Simulation summary

Crystal  Symmetry  System  experimental value  Theory  Remark  Result
C₂LaLiO₆  C2/c  -  -  r2SCAN  -  formation energy -2.35 eV per atom
Sn3Mo15Se19  P21/m  -  -  r2SCAN  -  magnetization M 0.00 μB/atom
Mn₅Ni₈Sn₃  R3̄m  -  -  r2SCAN  -  average volume per atom 13.4 Å³ per atom
O₆RuY₂  P2₁/c  -  -  r2SCAN+rVV10  -  magnetization M 0.00 μB/atom
AuNSr₂  Cmcm  (001) surface plane  -  r2SCAN  -  surface energy 0.51 J m-2
AsIn₇S₄₈Sb₂₄  Cm  -  -  HSE06+D3  -  formation energy -0.28 eV per atom
Gd₂InNi₂  Cmmm  (100) surface plane, slab: large  -  RPBE  -  O adsorption energy (RPBE) -1.90 eV
Zr2Fe3Si  Cmcm  -  -  r2SCAN  -  average volume per atom 14.7 Å³ per atom
Dy2(CN2)NCl  Cmmm  -  -  r2SCAN+rVV10  -  elongation ratio of the Wulff shape 1.19; ECS flatness 1.28; dominant facet family's share of the equilibrium crystal shape (ECS) area 48 %; average surface energy of the equilibrium crystal shape 1.06 J m-2; E_f of a 5 nm nanoparticle -1.525 eV per atom; sphericity Ψ of the equilibrium particle shape 0.88
CeRh3B2  P6/mmm  -  saturation moment per atom = 0.07 μB (magnetization measurement)  r2SCAN  the magnetic order is undecided  magnetization M 0.15 μB/atom
N₈Sc₅Zr₃  R3̄m  neutral N vacancy defect  -  r2SCAN with the RPA's correction  -  nitrogen vacancy energy E_vac with the random-phase approximation (RPA) correction 4.14 eV
Nd₂O₂Sb  I4/mmm  -  -  r2SCAN  -  ECS flatness 1; E_f of a 5 nm nanoparticle -2.708 eV per atom; sphericity Ψ of the equilibrium particle shape 0.90; area fraction of {001} facets in the Wulff shape 0.0 %
AlBe₄Ir  F4̄3m  (110) surface plane  -  r2SCAN+rVV10  a learned potential puts a cut that couldn't be used 0.39 J/m² lower  semilocal EA 4.02 eV; semi-local DFT ionization potential (IP) 4.88 eV
Be₂GeP₄Si  I4̄  -  -  r2SCANh  -  average volume per atom 17.0 Å³ per atom
Hf₃O₁₂Pb₄Ti  Pm  (031) surface plane  -  r2SCAN  -  surface energy 1.02 J m-2
BaSi4O9  P321  -  -  a fit to the RPA's screening (on r2SCAN's bands)  -  screening wavenumber 1.44 Å⁻¹